{"formula": "monoclinic Pt3Si", "case": "substitutional Fe on the Pt site (site 1 of 3), 16.7% Fe", "xc": "DFT (PBEsol)", "average DOS within approximately ±0.4 eV of the Fermi level [states/eV per atom]": 0.576, "spin polarization near the Fermi level [%]": -39.08, "M_tot per cell [μ_B]": 2.137, "largest local magnetic moment (spin contribution) [μ_B]": 2.082}